{"formula": "delafossite LuAgO2", "sg": "R-3m", "xc": "HSE06", "calculated band gap [eV]": 3.50}
{"formula": "spinel Cr2HgO4", "xc": "HSE06", "calculated band gap [eV]": 2.40}
{"formula": "NbO6Ti2", "sg": "P4_2/mnm", "xc": "r2SCAN+rVV10, from the Fermi surface", "mean plasma frequency [eV]": 2.63}
{"formula": "HfOTi2", "sg": "Cmmm", "xc": "r2SCAN", "shear modulus [GPa]": 107, "Young's modulus [GPa]": 263}